{"formula": "Li8NpO6", "sg": "R-3", "xc": "r2SCAN meta-GGA", "effective density of valence states at 300 K [per cm³]": 2.4e+21, "distance to the next valence band of its spin [eV]": 0.00, "distance to the valence top of the other spin [eV]": 2.45}
{"formula": "monoclinic CmSiS₃", "sg": "P2₁/c, monoclinic", "xc": "r2SCAN meta-GGA", "effective density of valence states at 300 K [per cm³]": 2.1e+19, "distance to the next valence band of its spin [eV]": 0.26, "distance to the valence top of the other spin [eV]": 0.10}
{"formula": "monoclinic Mg₂Cr₂O₇", "sg": "C2/m, monoclinic", "xc": "r2SCAN+U", "effective density of valence states at 300 K [per cm³]": 2.6e+20, "distance to the next valence band of its spin [eV]": 0.00, "distance to the valence top of the other spin [eV]": 1.31}
{"formula": "monoclinic K₂SrUSe₄", "sg": "P2/m, monoclinic", "xc": "r2SCAN+rVV10", "effective density of valence states at 300 K [per cm³]": 8.9e+19, "distance to the next valence band of its spin [eV]": 0.32, "distance to the valence top of the other spin [eV]": 1.08}
{"formula": "KSrCrBr6", "sg": "P-31c", "xc": "r2SCAN+U+rVV10", "effective density of valence states at 300 K [per cm³]": 1.2e+21, "distance to the next valence band of its spin [eV]": 0.00, "distance to the valence top of the other spin [eV]": 0.03}
{"formula": "hexagonal BaGdZn₃GaO₇", "sg": "P6₃mc, hexagonal", "xc": "r2SCAN meta-GGA", "effective density of valence states at 300 K [per cm³]": 1.4e+20, "distance to the next valence band of its spin [eV]": 0.00, "distance to the valence top of the other spin [eV]": 0.15}
{"formula": "AgNiAlF6", "sg": "P-31c", "xc": "r2SCAN+U", "effective density of valence states at 300 K [per cm³]": 1.9e+21, "distance to the next valence band of its spin [eV]": 0.00, "distance to the valence top of the other spin [eV]": 0.03}
{"formula": "Ga2UBr6", "sg": "P21/c", "xc": "r2SCAN+U", "effective density of valence states at 300 K [per cm³]": 2.5e+20, "distance to the next valence band of its spin [eV]": 0.00, "distance to the valence top of the other spin [eV]": 0.11}
{"formula": "MgMnBr6", "sg": "P-31m", "xc": "r2SCAN+U+rVV10", "effective density of valence states at 300 K [per cm³]": 7.7e+19, "distance to the next valence band of its spin [eV]": 0.48, "distance to the valence top of the other spin [eV]": 0.04}
{"formula": "MnV2S4", "sg": "C2/m", "xc": "r2SCAN meta-GGA", "effective density of valence states at 300 K [per cm³]": 2.9e+19, "distance to the next valence band of its spin [eV]": 0.41, "distance to the valence top of the other spin [eV]": 0.10}
{"formula": "cubic Cs₂TlRuF₆", "sg": "Fm3̄m, cubic", "xc": "r2SCAN meta-GGA", "effective density of valence states at 300 K [per cm³]": 2.4e+21, "distance to the next valence band of its spin [eV]": 0.00, "distance to the valence top of the other spin [eV]": 0.38}
{"formula": "rhombohedral Ca₂AgRuO₆", "sg": "R3, rhombohedral", "xc": "r2SCAN meta-GGA", "effective density of valence states at 300 K [per cm³]": 4.5e+20, "distance to the next valence band of its spin [eV]": 0.15, "distance to the valence top of the other spin [eV]": 0.25}